DFT results

- α-cristobalite SiO2(101) surface with 4.9 single silanol groups per nm², band of the Mo-N stretch of NH bonded to Mo and N (one mode per cell) at the reacting site after the step O-MoCl4* + N2H4 → O-MoCl3(NHNH2)* + HCl (earlier: MoCl5 binds at O-H and loses Cl as HCl), slab model with a cell area of 1.6 nm²: GGA-PBEsol (remark: not checked against measurements; the product may have lower forms) IR band intensity per simulation cell (electric field along the surface normal) 9.0 km/mol
- Si(100)-(2×1) with the dangling bond of each dimer atom saturated by H, band of the rock of CH3 bonded to C (mixed with the symmetric Mo-N stretch of N bonded to C and Mo; the highest in wavenumber of 5 such; one mode per cell) at the reacting site after the step Si-H* + Mo(NtBu)2(NMe2)2 → Si-Mo(NtBu)2(NMe2)* + HNMe2, slab model with a cell area of 1.2 nm²: rev-vdW-DF2 (remark: not checked against measurements; the product may have lower forms) IR band intensity per simulation cell (electric field along the surface normal) 0.7 km/mol